Simulation summary

| Formula | Space group | Case | Functional | Remark | Result |
|---|---|---|---|---|---|
| BeCdZn2S4 | R3m | +1.5% biaxial strain in the (0001) plane | DFT-PBEsol | - | computed energy gap 1.8 eV |
| K2ZnGeO4 | I-4 | on the lattice of K2CdGeO4 | DFT-PBEsol | - | static dielectric constant 17 |
| MgAl₂SeS₃ | #8 | - | hybrid DFT (HSE06) | - | computed energy gap 3.5 eV |
| MoIr2Cu | I4/mmm | - | DFT (r2SCAN) | without LO-TO splitting | highest optical phonon frequency at Γ 209 1/cm |